{"formula": "C2 Sb1 Si1 Ti4", "sg": "P6̄m2", "case": "Sb(Ti)× center (site 1 of 2), supercell of 32 atoms", "xc": "DFT-HSE06", "mean density of states in a window of roughly ±0.4 eV centred on E_F [states/eV per atom]": 0.398}
{"formula": "Ni8 Si1", "sg": "I4/mmm", "case": "Zn(Ni) center (next to 11 Ni and 1 Si), 1 in every 24 substituted", "xc": "DFT-PBEsol", "mean density of states in a window of roughly ±0.4 eV centred on E_F [states/eV per atom]": 1.363, "spin polarization near the Fermi level [%]": -18.21, "largest atomic spin magnetic moment [μ_B]": 0.239}
{"formula": "O12 Ta4 Ti1 V1", "sg": "Cm", "xc": "BEEF-vdW", "mean density of states in a window of roughly ±0.4 eV centred on E_F [states/eV per atom]": 0.364, "spin polarization near the Fermi level [%]": 22.27, "largest atomic spin magnetic moment [μ_B]": 2.312}
{"formula": "Co1 Ti1", "sg": "Cmcm", "xc": "HSEsol", "mean density of states in a window of roughly ±0.4 eV centred on E_F [states/eV per atom]": 0.296}
{"formula": "Ag4Sn2Se5", "sg": "C2/m", "xc": "DFT-HSE06", "mean density of states in a window of roughly ±0.4 eV centred on E_F [states/eV per atom]": 0.405}
{"formula": "Ca1 Cu3 O4", "sg": "Pm3̄n", "xc": "HSEsol", "mean density of states in a window of roughly ±0.4 eV centred on E_F [states/eV per atom]": 0.309}
{"formula": "TaPt4Se7Te3", "sg": "P3m1", "case": "P substituting for Se (site 5 of 7), 1 in 21", "xc": "DFT-PBEsol", "mean density of states in a window of roughly ±0.4 eV centred on E_F [states/eV per atom]": 0.366}
{"formula": "half-Heusler MgPtSn", "case": "V(Pt)× center, supercell of 24 atoms", "xc": "DFT-r2SCAN", "mean density of states in a window of roughly ±0.4 eV centred on E_F [states/eV per atom]": 0.415}